First-principles data

compound & symmetry & functional & energy separation ΔE to the next valence band [eV] \\
\hline
Rb$_{3}$OF & C2/c, #15 & r2SCAN+rVV10 & 0.00 \\
Sr$_{3}$P$_{6}$O$_{6}$N$_{8}$ & P$\bar{3}$, #147 & r2SCAN & 0.79 \\
C$_{30}$H$_{26}$N$_{12}$S$_{2}$ & P$\bar{1}$, #2 & r2SCAN+rVV10 & 0.03 \\
Na3Ca2PaO6 & C2/m & r2SCAN & 0.00 \\
LiAlSi$_{2}$O$_{6}$ & C2/c, #15 & r2SCAN & 0.12 \\
C$_{9}$H$_{18}$N$_{4}$O$_{2}$ & P$\bar{1}$, #2 & r2SCAN+rVV10 & 0.07 \\
Na3(HSO4)(SO4) & P21/c & r2SCAN & 0.00 \\
BaLaCuSe$_{3}$ & Cmcm, #63 & r2SCAN+rVV10 & 0.01 \\
MoO2(TeO3) & Cc & r2SCAN & 0.07 \\
AgCeCsS₃ & Cmcm & r2SCAN+rVV10 & 0.00 \\
C$_{19}$H$_{13}$BrO$_{2}$ & P2$_{1}$, #4 & r2SCAN+rVV10 & 0.00 \\
C18H16Cl2N4O2S2 & P-1 & r2SCAN+rVV10 & 0.07 \\
BiCoTeO$_{6}$ & P$\bar{3}$1c, #163 & r2SCAN+U & 0.21 \\
C$_{5}$H$_{9}$Br$_{3}$O$_{2}$ & P2$_{1}$/m, #11 & r2SCAN+rVV10 & 0.00 \\
K$_{6}$Na$_{3}$AlSb$_{4}$ & P6$_{3}$/mmc, #194 & r2SCAN+rVV10 & 0.00 \\
Cu$_{3}$PS$_{4}$ & I$\bar{4}$2m, #121 & r2SCAN & 0.00 \\
HfGe$_{2}$O$_{6}$ & C2/c, #15 & r2SCAN & 0.03 \\
Rb$_{2}$TiSeS$_{2}$ & Cmcm, #63 & r2SCAN+rVV10 & 0.09 \\
K$_{2}$Tl$_{2}$PtO$_{6}$ & C2/m, #12 & r2SCAN & 0.02 \\
Y$_{3}$GaSe$_{6}$ & Cmc2$_{1}$, #36 & r2SCAN+rVV10 & 0.12 \\
Bi$_{6}$HfO$_{8}$(PO$_{4}$)$_{2}$ & C2, #5 & r2SCAN & 0.06 \\
C$_{18}$H$_{10}$Cl$_{2}$N$_{4}$O$_{4}$ & P$\bar{1}$, #2 & r2SCAN+rVV10 & 0.14 \\
Cs$_{2}$CeSnSe$_{4}$ & P2/m, #10 & r2SCAN+rVV10 & 1.05 \\
SmZn$_{3}$P$_{3}$ & P6$_{3}$/mmc, #194 & r2SCAN & 0.00 \\
vacancy-ordered double perovskite PtCs₂Cl₆ & - & r2SCAN+rVV10 & 0.00 \\
C$_{6}$H$_{6}$ClO$_{2}$PSn & P$\bar{1}$, #2 & r2SCAN+rVV10 & 0.07 \\
Mg$_{5}$PaN$_{5}$ & C2/m, #12 & r2SCAN & 0.11 \\
NaFeGaH6 & P312 & r2SCAN & 0.01 \\
TlIrH$_{2}$Cl$_{8}$ & P$\bar{1}$, #2 & r2SCAN+rVV10 & 0.28 \\
SrMoON$_{2}$ & Pmc2$_{1}$, #26 & r2SCAN & 0.00 \\
KMoO$_{3}$(IO$_{3}$) & P2$_{1}$/c, #14 & r2SCAN & 0.00 \\
Tl$_{3}$YAs$_{2}$O$_{6}$ & P$\bar{3}$m1, #164 & r2SCAN & 0.00 \\